DFT results

| crystal | space group | case | functional | remark | isotropic ¹⁷⁷Hf hyperfine coupling a [MHz] | axial ¹⁷⁷Hf hyperfine coupling b (A∥ = a + 2b) [MHz] |
|---|---|---|---|---|---|---|
| monoclinic HfO2 | P21/c | F on O's site next to interstitial H, charge -1, spin 1/2, on the O site with 3 Hf at a mean 2.08 Å, about C1 symmetry, nucleus: Hf with 7 O at 2.05 to 2.22 Å, 4.08 Å from the atom with the most spin | PBEsol on HSE06 geometries | hardly checked against measurements for such a metal; this charge is never the stable one; the orbital term is left out, and may be large; the isotropic part lacks core polarization | 21.9 | -0.97 |